Calculated properties

GGA-PBEsol run on GaAlP2 in No. 115 finished: volume = 20.3 Å3/atom
GGA-PBEsol run on ZrTaGe2 in No. 123 finished: direction-averaged ρλ = 13.85 10⁻¹⁶ Ω m², product of resistivity and electron mean free path in the ab plane = 14.49 10⁻¹⁶ Ω m², out-of-plane (c-axis) ρλ product = 12.72 10⁻¹⁶ Ω m², ν (Hill average) = 0.313, longitudinal acoustic velocity (polycrystalline average) = 4.870 km s⁻¹, polycrystalline shear wave velocity = 2.540 km s⁻¹